## rhombohedral RbLaS2 (space group R-3m), neutral vacant S site, 28-atom cell, μi = μi(pure element)
GGA-PBEsol results
ΔE$_f$: 4.78 eV

## Ru$_2$GaAl (space group P4/mmm), neutral vacant Ru site ($\mathrm{Va_{Ru}}$), 32-atom supercell
GGA-PBEsol results
mean outward relaxation of the nearest neighbours around the defect: -0.015 Å
largest displacement of a host atom: 0.025 Å

## ZrTiBr$_2$ (space group P3m1)
PET-OMat-S (machine-learned potential) results
remark: doubtful: it includes the strain energy of another functional's geometry
E$_{form}$: -0.91 eV atom⁻¹

## Cd$_2$ZnTe$_3$ (space group I-4m2), (100) slab, slab thickness = 9.0 Å
GGA-PBEsol results
conduction band minimum below the vacuum level: 3.72 eV

## MgZrInC (space group P-6m2), neutral Mg-on-In antisite defect ($\mathrm{Mg_{In}}$) (next to 6 In and 6 Zr), 32-atom supercell
GGA-PBEsol results
D(E) averaged from about 0.4 eV below to about 0.4 eV above E$_F$: 0.351 states/eV per atom

## Ga2Sc3InN6 (space group Cm)
AM05 results
cell volume per atom: 11.0 A^3/atom

## Ir$_9$Ag$_2$Cu (space group Pm)
SevenNet-l3i5 (machine-learned potential) results
polycrystalline shear modulus in the Voigt-Reuss-Hill approximation: 71.41 GPa
Hill-averaged Young's modulus: 194.3 GPa
maximum zone-centre vibrational frequency of the computational cell: 208.4 1/cm

## PtNiAg2Al6 (space group Cm)
DFT-LDA results
E$_{form}$: -0.46 eV atom⁻¹

## InAl$_2$P$_2$As (space group Imm2), (010) slab, slab thickness = 12.0 Å
r²SCAN+D3(BJ) results
remark: doubtful: it includes the strain energy of another functional's geometry
surface energy σ: 1.18 J m⁻²

## Li$_2$CO$_3$ (space group P2$_1$/m)
GGA-PBE results
orientationally averaged effective hole mass (harmonic average): 6.437 m0

## MgCd$_3$ZnTe$_5$ (space group R3m)
GGA-PBEsol results
electron effective mass m*: 0.08 m0

## CuSn$_4$ (space group Ccce)
WC results
remark: without LO-TO splitting
highest optical phonon frequency at Γ: 168 1/cm

## ScTiN$_2$ (space group Pmmn), neutral vacant N site ($\mathrm{Va_{N}}$) (next to 2 Sc and 4 Ti), 32-atom supercell
SCAN results
D(E) averaged from about 0.4 eV below to about 0.4 eV above E$_F$: 0.313 states/eV per atom

## Sn$_5$Ge$_4$Si (space group Cm), substitutional Ga impurity at the Sn site ($\mathrm{Ga_{Sn}}$) (site 3 of 5), site fraction 1/15
GGA-PBE results
D(E) averaged from about 0.4 eV below to about 0.4 eV above E$_F$: 0.103 states/eV per atom

## ZrSiGeO$_6$ (space group P2)
MACE-MPA-0 (machine-learned potential) results
maximum zone-centre vibrational frequency of the computational cell: 978.6 1/cm

## SnGe$_2$O$_6$ (space group C2)
MS2 results
remark: doubtful: it includes the strain energy of another functional's geometry
E$_{form}$: -1.55 eV atom⁻¹

## Ga2AlAs2Sb (space group Pmn21), Ge substituting for Sb, 1 in 4
GGA-PBE results
remark: doubtful: it includes the strain energy of another functional's geometry
energy of substitution: 0.62 eV

## Mg$_3$ICl$_5$ (space group P31m), 2D slab, 2 layers thick
optB88-vdW results
remark: doubtful
conduction band minimum below the vacuum level: 2.79 eV

## Cs2TiBrICl4 (space group I4mm), (100) surface, 3.7 Å film
GGA-PBE results
remark: doubtful: it includes the strain energy of another functional's geometry
surface energy σ: 0.05 J m⁻²

## WAs (space group I4$_1$md), (110) slab, slab thickness = 5.9 Å
GGA-PBEsol results
electron work function: 4.55 eV

## α-GeTe (space group R3m), (11-20) surface, 4.2 Å film
GGA-PBEsol results
ionization potential (IP): 4.45 eV

## sinoite (Si$_2$N$_2$O), (110) slab, slab thickness = 14.1 Å
GGA-PBE results
remark: doubtful: it includes the strain energy of another functional's geometry
surface energy σ: 1.80 J m⁻²

## Cu$_2$O (space group Pn-3m), neutral interstitial F atom ($\mathrm{F_{i}}$), 24-atom supercell, O-rich conditions
GGA-PBEsol results
ΔE$_f$: -1.72 eV

## HfZrNbN$_3$ (space group Imm2), neutral Nb-on-Hf antisite defect ($\mathrm{Nb_{Hf}}$), 30-atom supercell
r²SCAN results
D(E) averaged from about 0.4 eV below to about 0.4 eV above E$_F$: 0.307 states/eV per atom